Computed values

Compound  Space group  Case  lab value  Theory  Remark  Result
shandite-type Co3Sn2S2  -  Sb substitutional on Sn (Sb_{Sn}) (8-fold site), 25% Sb substitution  -  WC  doubtful: the moment doesn't fit the electron count, so bands are partly filled on this k-mesh  total spin moment per cell 2.701 μ_B; largest atomic spin magnetic moment 0.528 μ_B
MgPb(001)  C2/m  film 21.4 angstroms in thickness  -  PBE  -  electronic density of states near the Fermi level (within about 0.2 eV) 0.446 states/eV per atom
MgHf2O5  Cmcm  -  -  MACE-MPA-0 (machine-learned potential)  -  volume 13.6 Å^3/atom
KRb3Na4Te4  P-43m  -  -  PBEsol  -  electron band mass 0.25 mₑ
HfWO4(010)  Cmmm  film 13.9 angstroms in thickness  -  PBEsol  -  mean nearest-neighbour distance 1.994 Å; film thickness (nucleus to nucleus) 13.11 Å; minimum interatomic distance 1.904 Å
BaSrSbVO6  F-43m  -  -  PBE+U  -  magnetization M 0.20 μB/atom
Cd3Zn3Se3TeS2  Cm  -  -  PBEsol  -  enthalpy of formation -0.58 eV/atom
WGeSi  I4mm  Ga substitutional on Ge (Ga_{Ge}), 1/9 substitution  -  PET-OMat-S (machine-learned potential)  -  substitution energy E_sub -0.11 eV
In2AlP2Sb(010)  Imm2  film 6.3 angstroms in thickness  -  PBE  doubtful: it includes the strain energy of another functional's geometry  γ_surf 0.59 J/m2
InBPAs(11-20)  P3m1  film 7.4 angstroms in thickness  -  PBEsol  -  E_vac − E_VBM 4.89 eV
zinc orthosilicate (Zn2SiO4)  Pbam  (010) slab, film 4.7 angstroms in thickness  -  r²SCAN  -  mean nearest-neighbour distance 1.813 Å; film thickness (nucleus to nucleus) 2.955 Å; minimum interatomic distance 1.771 Å
Ag  R-3m  (0001) surface, 14.0 Å film  bulk Ag (Fm-3m): band gap 0 eV (a metal, no gap)  PBE  -  calculated bandgap energy 0.00 eV
AgCu2Al3  P2/m  -  -  r²SCAN  -  minimum interatomic distance 2.588 Å
PtNiSe2  R3m  freestanding sheet, number of layers: 4  -  PBE+D3(BJ)  doubtful  work function Φ 5.01 eV
PdAuSn8(010)  C222  film 5.8 angstroms in thickness  -  PBEsol  -  work function Φ 4.20 eV
gold (Au)  -  neutral N interstitial (N_{i}), vs. pure elements, 27 atoms/cell  -  MACE-MPA-0 (machine-learned potential)  -  energy of formation 3.61 eV
ordered Sn0.75Si0.25(11-20)  P3m1  H-passivated thin film, t = 8.8 Å  -  PBEsol  -  conduction band minimum below the vacuum level 3.55 eV
MnSbS2Br(010)  C2/m  film 7.6 angstroms in thickness  -  PBEsol  -  γ_surf 0.37 J/m2
ordered W0.5Mo0.5Al5  P312  -  -  PBEsol  -  enthalpy of formation -0.20 eV/atom
NaSb3F10  P6_3  Pb substitutional on Sb (Pb_{Sb}), 1/6 substitution  -  PBE  -  unit-cell edge length c 7.910 Å; average bond length at the dopant site (3 nearest neighbors) 2.357 Å; relative variation of the volume per atom -0.178 %
theta-aluminium oxide(110)  -  film 5.7 angstroms in thickness  bulk Al2O3 (α, R-3c): band gap 8.7 eV (single crystal)  PBEsol  -  calculated minimum direct band gap 4.122 eV
Ti2GeO6  C222  -  -  rigid-ion Morse (force field)  -  volume 18.5 Å^3/atom
trigonal barium silicide(11-20)  P-3m1  film 8.1 angstroms in thickness  -  PBEsol  -  mean nearest-neighbour distance 2.733 Å; film thickness (nucleus to nucleus) 6.683 Å; minimum interatomic distance 2.357 Å
ordered GeSe0.5S0.5  -  freestanding sheet  -  PBEsol  -  E_vac − E_VBM 4.73 eV
ZnCdSn2O6  R3  -  -  AM05  -  hole effective mass (harmonic mean over directions) 2.429 mₑ; G_VRH 44.86 GPa; isotropic Young's modulus in the Voigt–Reuss–Hill (VRH) scheme 121.5 GPa; maximum zone-centre vibrational frequency of the computational cell 594.0 1/cm; CdSnO3–ZnSnO3 mixing energy (R-3 endmembers as reference) 8.257 meV/atom; VRH Poisson's ratio 0.354
hcp Fe  P63/mmc  (11-20) surface, 7.3 Å film  Fe (Im-3m): mean surface energy 2.1 J/m² (generally measured just below the melting point)  LDA (VWN)  doubtful: it includes the strain energy of another functional's geometry  γ_surf 4.47 J/m2
indium(II) telluride (InTe)  C2/m  (110) slab, film 8.3 angstroms in thickness  -  WC  -  E_vac − E_VBM 5.01 eV
Hf3SnSe3S5  Cm  -  -  PBE  -  calculated bandgap energy 0.00 eV
GeSc2Se2Te2  R3m  neutral Sc monovacancy (V_{Sc}) (next to 3 Se and 3 Te), 28-atom supercell  -  rVV10  -  electronic density of states near the Fermi level (within about 0.4 eV) 0.277 states/eV per atom
ordered PbSe0.8Te0.2(100)  C2/m  film 12.6 angstroms in thickness  -  PBE  -  conduction band minimum below the vacuum level 3.83 eV
EuRu4P12  Im-3  Rh substitutional on Ru (Rh_{Ru}), 1/8 substitution  -  SevenNet-0 (machine-learned potential)  -  substitution energy E_sub -0.24 eV
In2Ga2As3Sb(010)  Cm  film 4.2 angstroms in thickness  -  PET-OMAD-S (machine-learned potential)  -  γ_surf 0.44 J/m2